Computed values

| crystal | symmetry | theory | result | expt. |
|---|---|---|---|---|
| Rb2HgPo | Fm-3m | r²SCAN+rVV10 | electron density-of-states effective mass 1.2 m_e; effective density of states at the conduction band edge at 300 K 3.4e+19 cm^-3; energy of the next conduction band above the lowest one 0.49 eV; hole effective mass 0.90 m_e; density of states effective mass of holes 3.7 m_e; hole effective density of states (Nv) at 300 K 1.8e+20 cm^-3 | - |
| C15H12N4OS | P-1 | r²SCAN+rVV10 | electron density-of-states effective mass 4.3 m_e; effective density of states at the conduction band edge at 300 K 2.2e+20 cm^-3; energy of the next conduction band above the lowest one 0.02 eV; hole effective mass 6.9 m_e; density of states effective mass of holes 8.2 m_e; hole effective density of states (Nv) at 300 K 5.9e+20 cm^-3 | - |
| Sr(OH)I | Pnma | DFT (r2SCAN) | electron density-of-states effective mass 0.32 m_e; effective density of states at the conduction band edge at 300 K 4.6e+18 cm^-3; energy of the next conduction band above the lowest one 0.36 eV; hole effective mass 1.1 m_e; density of states effective mass of holes 3.0 m_e; hole effective density of states (Nv) at 300 K 1.3e+20 cm^-3 | - |
| chromium tantalum oxide Cr2Ta2O11 | R-3m | r²SCAN+rVV10 | electron density-of-states effective mass 4.3 m_e; effective density of states at the conduction band edge at 300 K 2.2e+20 cm^-3; energy of the next conduction band above the lowest one 0.00 eV; hole effective mass 3.1 m_e; density of states effective mass of holes 11 m_e; hole effective density of states (Nv) at 300 K 9e+20 cm^-3 | - |
| C16H24CoN6O12 | P-1 | r²SCAN+rVV10 | electron density-of-states effective mass 15 m_e; effective density of states at the conduction band edge at 300 K 1.4e+21 cm^-3; energy separation to the next conduction band of the same spin 0.00 eV; separation between the spin-up and spin-down conduction band minima 0.00 eV; density of states effective mass of holes 13 m_e; hole effective density of states (Nv) at 300 K 1.1e+21 cm^-3 | - |
| C14H9IN2 | P-1 | r²SCAN+rVV10 | electron density-of-states effective mass 5.0 m_e; effective density of states at the conduction band edge at 300 K 2.8e+20 cm^-3; energy of the next conduction band above the lowest one 0.01 eV; hole effective mass 34 m_e; density of states effective mass of holes 12 m_e; hole effective density of states (Nv) at 300 K 1.1e+21 cm^-3 | - |
| potassium thorium chloride K3ThCl7 | Cm | r²SCAN+rVV10 | electron density-of-states effective mass 17 m_e; effective density of states at the conduction band edge at 300 K 1.8e+21 cm^-3; energy of the next conduction band above the lowest one 0.09 eV; hole effective mass 3.2 m_e; density of states effective mass of holes 3.6 m_e; hole effective density of states (Nv) at 300 K 1.7e+20 cm^-3 | - |
| AcFTe | P-6m2 | r²SCAN+rVV10 | electron density-of-states effective mass 0.31 m_e; effective density of states at the conduction band edge at 300 K 4.3e+18 cm^-3; energy of the next conduction band above the lowest one 2.82 eV; hole effective mass 1.0 m_e; density of states effective mass of holes 1.6 m_e; hole effective density of states (Nv) at 300 K 5.2e+19 cm^-3 | - |
| cadmium selenide CdSe | R3m | r²SCAN+rVV10 | electron density-of-states effective mass 0.099 m_e; effective density of states at the conduction band edge at 300 K 7.8e+17 cm^-3; energy of the next conduction band above the lowest one 1.61 eV; hole effective mass 1.0 m_e; density of states effective mass of holes 1.7 m_e; hole effective density of states (Nv) at 300 K 5.7e+19 cm^-3 | CdSe (P63mc): hole mass = 0.6 m_e |
| C14H14N2NiO5S2 | P-1 | r²SCAN+rVV10 | electron density-of-states effective mass 12 m_e; effective density of states at the conduction band edge at 300 K 9.9e+20 cm^-3; energy separation to the next conduction band of the same spin 0.02 eV; density of states effective mass of holes 15 m_e; hole effective density of states (Nv) at 300 K 1.4e+21 cm^-3; separation of the two highest valence bands in the VBM spin channel 0.28 eV | - |
| cesium indium chromium fluoride Cs2InCrF6 | Fm-3m | r²SCAN+U | electron density-of-states effective mass 20 m_e; effective density of states at the conduction band edge at 300 K 2.2e+21 cm^-3; energy separation to the next conduction band of the same spin 0.00 eV; hole effective mass 1.3 m_e; density of states effective mass of holes 3.0 m_e; hole effective density of states (Nv) at 300 K 1.3e+20 cm^-3 | - |
| strontium bismuth aluminum telluride Sr2BiAlTe5 | Cmc21 | r²SCAN+rVV10 | electron density-of-states effective mass 0.46 m_e; effective density of states at the conduction band edge at 300 K 7.7e+18 cm^-3; energy of the next conduction band above the lowest one 0.17 eV; hole effective mass 0.63 m_e; density of states effective mass of holes 1.5 m_e; hole effective density of states (Nv) at 300 K 4.5e+19 cm^-3 | - |
| magnesium zinc oxide Mg3ZnO4 | P4/mmm | DFT (r2SCAN) | electron density-of-states effective mass 0.35 m_e; effective density of states at the conduction band edge at 300 K 5.2e+18 cm^-3; energy of the next conduction band above the lowest one 3.22 eV; hole effective mass 0.87 m_e; density of states effective mass of holes 3.4 m_e; hole effective density of states (Nv) at 300 K 1.6e+20 cm^-3 | - |
| AmGe2O7V | C2 | r²SCAN+U | electron density-of-states effective mass 8.3 m_e; effective density of states at the conduction band edge at 300 K 6e+20 cm^-3; energy separation to the next conduction band of the same spin 0.56 eV; separation between the spin-up and spin-down conduction band minima 1.69 eV; hole effective mass 12 m_e; density of states effective mass of holes 7.7 m_e | - |
| GdH2O4Y | Pm | DFT (r2SCAN) | electron density-of-states effective mass 0.62 m_e; effective density of states at the conduction band edge at 300 K 1.2e+19 cm^-3; energy separation to the next conduction band of the same spin 0.38 eV; hole effective mass 1.9 m_e; density of states effective mass of holes 2.6 m_e; hole effective density of states (Nv) at 300 K 1e+20 cm^-3 | - |
| ClI5Rb2U | I4mm | r²SCAN+U | electron density-of-states effective mass 19 m_e; effective density of states at the conduction band edge at 300 K 2e+21 cm^-3; energy separation to the next conduction band of the same spin 0.36 eV; hole effective mass 2.9 m_e; density of states effective mass of holes 3.8 m_e; hole effective density of states (Nv) at 300 K 1.9e+20 cm^-3 | - |